Computed values

Q: What does r2SCAN+rVV10 shifted to the HSE06 gap give for ordered W$_{0.5}$Mo$_{0.5}$Te$_2$ [P$\bar{6}$m2]?
A: The long-wavelength refractive index is 3.83, the high-frequency dielectric constant ε$_∞$ is 14.7, the 589 nm refractive index is 4.67, the static electronic birefringence is 0.764, the optical birefringence at 589 nm is 1.102 and the direct absorption onset at α = 1 μm⁻¹ is 1.40 eV.

Task: estimate the r2SCAN shifted to the HSE06 gap result for NbVCo$_2$Si$_2$ (niobium vanadium cobalt silicide) [Pm].
Answer: long-wavelength refractive index 4.38, high-frequency dielectric constant ε$_∞$ 19.2, 589 nm refractive index 5.85, static electronic birefringence 0.015, optical birefringence at 589 nm 0.120 and direct absorption onset at α = 1 μm⁻¹ 1.91 eV

Q: What does r2SCAN+rVV10 shifted to the HSE06 gap give for GdYBr$_3$ (gadolinium yttrium bromide) [C2/m]?
A: The long-wavelength refractive index is 2.70, the high-frequency dielectric constant ε$_∞$ is 7.30, the 589 nm refractive index is 2.60, the static electronic birefringence is 0.211, the optical birefringence at 589 nm is 0.817 and the direct absorption onset at α = 1 μm⁻¹ is 1.11 eV.

Q: What does r2SCAN shifted to the HSE06 gap give for CsNiC$_2$N$_2$Br [I4/mmm]?
A: The long-wavelength refractive index is 1.80, the high-frequency dielectric constant ε$_∞$ is 3.25, the 589 nm refractive index is 1.85, the static electronic birefringence is 0.023, the optical birefringence at 589 nm is 0.077 and the Abbe coefficient is 20.

Q: What does r2SCAN shifted to the HSE06 gap + spin-orbit coupling give for Rb$_2$PbSe$_2$O$_8$ [R$\bar{3}$m]?
A: The long-wavelength refractive index is 1.80, the high-frequency dielectric constant ε$_∞$ is 3.24, the 589 nm refractive index is 1.83, the static electronic birefringence is 0.009, the optical birefringence at 589 nm is 0.007 and the Abbe coefficient is 36.

Task: estimate the r2SCAN+U shifted to the HSE06 gap result for KFeCr2O8 [P-3].
Answer: long-wavelength refractive index 2.12, high-frequency dielectric constant ε$_∞$ 4.49, 589 nm refractive index 2.24, static electronic birefringence 0.008, optical birefringence at 589 nm 0.010 and Abbe coefficient 11

Task: estimate the r2SCAN shifted to the HSE06 gap result for KCuHgF$_6$ (potassium copper mercury fluoride) [P312].
Answer: long-wavelength refractive index 1.57, high-frequency dielectric constant ε$_∞$ 2.47, 589 nm refractive index 1.61, static electronic birefringence 0.073, optical birefringence at 589 nm 0.091 and Abbe coefficient 19

Q: What does r2SCAN+rVV10 shifted to the HSE06 gap give for CsK2LaCl6 [R3]?
A: The long-wavelength refractive index is 1.56, the high-frequency dielectric constant ε$_∞$ is 2.44, the 589 nm refractive index is 1.58, the static electronic birefringence is 0.004, the optical birefringence at 589 nm is 0.004 and the Abbe coefficient is 49.

Q: What does r2SCAN+rVV10 shifted to the HSE06 gap give for Cs5RbH6 [C2/m]?
A: The long-wavelength refractive index is 1.69, the high-frequency dielectric constant ε$_∞$ is 2.86, the 589 nm refractive index is 1.75, the static electronic birefringence is 0.000, the optical birefringence at 589 nm is 0.000 and the Abbe coefficient is 14.

Q: What does r2SCAN+U shifted to the HSE06 gap give for KBaUBr$_6$ (potassium barium uranium bromide) [P$\bar{3}$1c]?
A: The long-wavelength refractive index is 1.72, the high-frequency dielectric constant ε$_∞$ is 2.95, the 589 nm refractive index is 1.76, the static electronic birefringence is 0.031, the optical birefringence at 589 nm is 0.035 and the Abbe coefficient is 20.

Q: What does r2SCAN+rVV10 shifted to the HSE06 gap give for C$_{14}$H$_8$Cu$_2$N$_{14}$ [P2$_1$/c]?
A: The long-wavelength refractive index is 1.72, the high-frequency dielectric constant ε$_∞$ is 2.96, the 589 nm refractive index is 1.76, the static electronic birefringence is 0.167, the optical birefringence at 589 nm is 0.186 and the Abbe coefficient is 25.

Task: estimate the r2SCAN+U shifted to the HSE06 gap result for LiGd$_2$MoO$_6$ (lithium gadolinium molybdenum oxide) [C2/m].
Answer: long-wavelength refractive index 2.24, high-frequency dielectric constant ε$_∞$ 5.04, 589 nm refractive index 2.35, static electronic birefringence 0.128, optical birefringence at 589 nm 0.105 and direct absorption onset at α = 1 μm⁻¹ 2.26 eV

Q: What does r2SCAN+rVV10 shifted to the HSE06 gap give for RbNpS2 [R-3m]?
A: The long-wavelength refractive index is 2.42, the high-frequency dielectric constant ε$_∞$ is 5.88, the 589 nm refractive index is 2.54, the static electronic birefringence is 0.591, the optical birefringence at 589 nm is 0.799 and the direct absorption onset at α = 1 μm⁻¹ is 1.46 eV.

Q: What does r2SCAN shifted to the HSE06 gap + spin-orbit coupling give for Cs2Rb3NpO6 [C2/m]?
A: The long-wavelength refractive index is 1.80, the high-frequency dielectric constant ε$_∞$ is 3.24, the 589 nm refractive index is 1.85, the static electronic birefringence is 0.008, the optical birefringence at 589 nm is 0.009 and the Abbe coefficient is 23.

Q: What does r2SCAN shifted to the HSE06 gap give for La$_2$PdScO$_6$ (lanthanum palladium scandium oxide) [C2/m]?
A: The long-wavelength refractive index is 2.30, the high-frequency dielectric constant ε$_∞$ is 5.29, the 589 nm refractive index is 2.48, the static electronic birefringence is 0.138, the optical birefringence at 589 nm is 0.360 and the direct absorption onset at α = 1 μm⁻¹ is 2.59 eV.

Task: estimate the r2SCAN shifted to the HSE06 gap result for CaPd$_2$F$_6$ (calcium palladium fluoride) [C2/c].
Answer: long-wavelength refractive index 1.77, high-frequency dielectric constant ε$_∞$ 3.15, 589 nm refractive index 1.87, static electronic birefringence 0.225, optical birefringence at 589 nm 0.334 and direct absorption onset at α = 1 μm⁻¹ 2.75 eV